Compound & Symmetry & System & Functional & Result \\
\hline
Hf2 O8 Ti1 V1 & Pmmm & neutral antisite Ti on the Hf sublattice (Ti_Hf) (site 2 of 2), 36-atom cell & r2SCAN+rVV10 & total magnetization of the cell 3 μB; largest atomic spin magnetic moment 0.911 μB \\
Ba2 P1 Sb1 Sn1 & P2_1/m & (100) facet, 22.1 Å film & TM & IP 2.8 eV \\